DFT results

According to GFN1-xTB (tight binding), GeSi₃C₃Sn (No. 156) (at 6 GPa) has an electronic density of states near the Fermi level (within about 0.2 eV) of 0.121 states/eV per atom.